Simulation summary

The band of the Ge-Si stretch of SiH3 bonded to Ge (mixed with the motion of the slab's own bonds; one mode per cell) at the reacting site after the step SiH3CH3(g) → SiH3* + CH3* (at the two atoms of one dimer (bare Si and bare Ge)) on otherwise H-terminated Si(001)-2×1 (2.4 nm² cell) was studied in GGA-PBEsol (remark: not checked against measurements; the product may have lower forms; less sure, as it couples to atoms that were held; rough, from few k-points), where its infrared band strength per cell, summed over the two in-plane axes equals 0.5 km/mol.
Within rev-vdW-DF2, the band of the antisymmetric Al-N stretch of NH bonded to three Al (one mode per cell) at the reacting site after the step O-H* + HfCl4 → O-HfCl3* + HCl on AlN(10-10) with OH and H coadsorbed one per site on all first-layer Al and N atoms respectively (0.9 nm² cell) (remark: not checked against measurements; the product may have lower forms) is found to have a surface-normal component of the infrared intensity per cell of 0.1 km/mol.
Within GGA-PBEsol, the band of the bend of OH bonded to Si (mixed with the Si-O stretch of OH bonded to Si; motion of the slab's own bonds; the 3rd highest in wavenumber of 3 such; one mode per cell) at the reacting site before the step Mg-O-H* + HfCl4 → Mg-O-HfCl3* + HCl (earlier: MgCp2 binds at O-H and loses Cp as CpH, then H2O replaces the grafted group's Cp with OH, releasing CpH) on α-cristobalite SiO2(101) with 4.9 single silanols per nm² (1.6 nm² cell) (remark: not checked against measurements; other bonds also changed, which the equation doesn't show) is found to have a surface-normal component of the infrared intensity per cell of 8.9 km/mol.
The band of the Mo-C stretch of C bonded to Mo and O (one mode per cell) at the reacting site after the step Mo(CO)6 → Mo(CO)5* + CO* on uncovered (111) face of copper (0.9 nm² cell) was studied in rev-vdW-DF2 (remark: not checked against measurements; the product may have lower forms), where its surface-normal component of the infrared intensity per cell equals 0.2 km/mol.
The band of the torsion of SH bonded to Zn (mixed with the torsion of SH2 bonded to Zn; one mode per cell) at the reacting site before the step S-H* + MoO2Cl2 → S-MoO2Cl* + HCl on ZnS(110) (B3 structure) with a partially dissociated H<sub>2</sub>S layer (1:1 with surface Zn, one-third present as SH + H) (1.2 nm² cell) was studied in GGA-PBEsol (remark: not checked against measurements; less sure, as it couples to atoms that were held), where its surface-normal component of the infrared intensity per cell equals 0.3 km/mol.
The band of the C-H stretch of CH bonded to two C and Co (2 modes per cell) at the reacting site after the step aniline → NHPh* + H* (aniline dissociates at a bond to H) on uncovered (0001) face of cobalt (0.8 nm² cell) was studied in rev-vdW-DF2 (remark: not checked against measurements; the product may have lower forms), where its surface-normal component of the infrared intensity per cell equals 0.5 km/mol.
Within GGA-PBEsol, the band of the Si-N stretch of NH2 bonded to Si (the lower in wavenumber of 2 such; one mode per cell) at the reacting site after the step N-H* + HfCl4 → N-HfCl3* + HCl on amorphous Si3N4 with 4.3 NH2 and 4.3 NH per nm² (1.2 nm² cell) (remark: not checked against measurements; one small patch, and a learned potential made the glass; the product may have lower forms; rough, from few k-points) is found to have an infrared band strength per cell, summed over the two in-plane axes of 6.4 km/mol.
The band of the rock of CH3 bonded to N (mixed with the antisymmetric N-C stretch of CH3 bonded to N; the 2nd highest in wavenumber of 3 such; 2 modes per cell) at the reacting site after the step SiMe3(NMe2) → SiMe3* + NMe2* on O/Ru(0001) at θ = 1/4 ML, hcp hollow sites, (2×2) (1.0 nm² cell) was studied in r²SCAN+rVV10 (remark: not checked against measurements; the product may have lower forms), where its surface-normal component of the infrared intensity per cell equals 0.7 km/mol.
Within GGA-PBEsol, the band of the C-H stretch of CH3 bonded to N (the higher in wavenumber of 2 such; 2 modes per cell) at the reacting site before the step NMe2* → NMe* + CH3* (earlier: NMe2 is adsorbed alone) on bare Mo(110) (1.1 nm² cell) (remark: not checked against measurements) is found to have a surface-normal component of the infrared intensity per cell of 48 km/mol.
The band of the bend of OH bonded to three La (mixed with the bend of OH bonded to Hf and two La; the 3rd highest in wavenumber of 3 such; 6 modes per cell) at the reacting site after the step O-H* + HfCl4 → O-HfCl3* + HCl on hydroxyl-covered (0001) facet of hexagonal-phase La<sub>2</sub>O<sub>3</sub> (10.0 OH/nm²) (1.2 nm² cell) was studied in GGA-PBEsol (remark: not checked against measurements; one of several forms of this termination; the product may have lower forms; less sure, as it couples to atoms that were held), where its surface-normal component of the infrared intensity per cell equals 6.9 km/mol.
The band of the O-H stretch of hydrogen-bonded OH bonded to two Hf (4 modes per cell) on (001) facet of monoclinic HfO<sub>2</sub> hydroxylated to 7.6 bridging OH sites per nm² (1.1 nm² cell) was studied in r²SCAN+rVV10 (remark: not checked against measurements), where its surface-normal component of the infrared intensity per cell equals 16 km/mol.
Within rev-vdW-DF2, the band of the Al-C stretch of CH3 bonded to Al (mixed with the rock of CH3 bonded to Al; one mode per cell) at the reacting site after the step AlMe3 → AlMe2* + Me* on uncovered (111) face of rhodium (1.0 nm² cell) (remark: not checked against measurements; the product may have lower forms) is found to have a surface-normal component of the infrared intensity per cell of 18 km/mol.
The band of the Si-O stretch of O bonded to Ga and Si (one mode per cell) at the reacting site after the step O-SiH2(NEt2)* + H2O → O-SiH2(OH)* + HNEt2 (earlier: SiH2(NEt2)2 binds at O-H and loses NEt2 as HNEt2) on amorphous InGaZnO<sub>4</sub> surface model (OH coverage = 6.9 nm⁻²) (1.2 nm² cell) was studied in rev-vdW-DF2 (remark: not checked against measurements; one small patch, and a learned potential made the glass; the product may have lower forms), where its surface-normal component of the infrared intensity per cell equals 4.8 km/mol.
The band of the antisymmetric Si-C stretch of CH3 bonded to Si (mixed with the rock of CH3 bonded to Si; 2 modes per cell) at the reacting site after the step Si-H* + SiMe3(NMe2) → Si-SiMe3* + HNMe2 on Si0.5Ge0.5(100)-(2×1), with one H on each dimer atom (1.2 nm² cell) was studied in rev-vdW-DF2 (remark: not checked against measurements; one random arrangement of the alloy; the product may have lower forms), where its surface-normal component of the infrared intensity per cell equals 0.6 km/mol.
Within GGA-PBEsol, the band of the Al-O stretch of OH bonded to Al (mixed with the bend of OH bonded to Al; the 2nd highest in wavenumber of 3 such; one mode per cell) on amorphous Al<sub>2</sub>O<sub>3</sub> surface model (OH coverage = 7.2 nm⁻²) (1.1 nm² cell) (remark: not checked against measurements; one small patch, and a learned potential made the glass; rough, from few k-points) is found to have an infrared band strength per cell, summed over the two in-plane axes of 94 km/mol.
Within GGA-PBEsol, the band of the symmetric As-H stretch of AsH2 bonded to Si (one mode per cell) at the reacting site after the step AsH3(g) → AsH2* + H* (at the two atoms of one dimer (bare Si and bare Si)) on clean Si<sub>0.25</sub>Ge<sub>0.75</sub>(001)(2×1) (2.5 nm² cell) (remark: not checked against measurements; the product may have lower forms) is found to have a surface-normal component of the infrared intensity per cell of 1.0 km/mol.
The band of the rock of SiH3 bonded to Ge (4 modes per cell) at the reacting site after the step Si2H6(g) → SiH3* + SiH3* (at the two atoms of one dimer (bare Ge and bare Ge)) on otherwise H-terminated Ge(001)-2×1 (2.6 nm² cell) was studied in GGA-PBEsol (remark: not checked against measurements; the product may have lower forms), where its surface-normal component of the infrared intensity per cell equals 0.4 km/mol.